DFT results

hybrid DFT (HSE06) run on polar orthorhombic hafnia (Pca2₁, no. 29), Si substitutional on Hf, charge -1, spin 1/2, about C1 symmetry, nucleus: O with 1 Si at 1.70 Å and 2 Hf at 2.09 to 2.24 Å, 1.7 Å from the atom with the most spin (remark: the electron may be partly the host's own) finished: ¹⁷O Fermi contact term = -34.7 MHz, A_dip(¹⁷O) (A∥ = A_iso + 2A_dip) = -6.29 MHz, net unpaired spin inside the atomic Voronoi polyhedron = 0.038 electrons, atomic s spin population ρ_s (PAW sphere) = 0.004 electrons, integrated p spin density inside the atomic PAW sphere = 0.027 electrons
HISS run on N on O's site in amorphous In-Ga-Zn oxide (In:Ga:Zn = 1:1:2), mean over sites (remark: a learned potential made the glass; not checked against measurements, and a related check on crystals missed) finished: transition level (+/−) below E_c = 1.47 eV, transition level (+/−) above E_v = 1.93 eV